SiH₂Cl₂ adsorbed on AlN(101̄0) whose surface Al and N atoms each bind a single F and a single H, respectively, 1.08 intact molecules per nm²
functional: rev-vdW-DF2//r²SCAN+rVV10
remark: not checked against measurements; at best metastable, as a reacted form is lower in r2SCAN+rVV10
Ead (negative values indicate attraction to the surface): -0.41 eV